Computed values

PET-MAD-S 1.6 (machine-learned potential) gives ordered NiS0.5Se0.5 (#187) (at 3 GPa) a minimum optical phonon frequency ω_min at the Γ point (imaginary modes negative) of 105.0 cm^-1. CHGNet 0.3.0 (machine-learned potential) predicts that TaP2VO10 (#38) has a minimum optical phonon frequency ω_min at the Γ point (imaginary modes negative) of -440.9 cm^-1. PET-OMat-S (machine-learned potential) predicts that PbSi3C2Ge2 (P3m1) has a minimum optical phonon frequency ω_min at the Γ point (imaginary modes negative) of 56.32 cm^-1. PET-OMAD-S (machine-learned potential) predicts that zinc-blende Sn0.5Ge0.5 (+1.5% biaxial strain in the (001) plane) has a minimum optical phonon frequency ω_min at the Γ point (imaginary modes negative) of 221.2 cm^-1.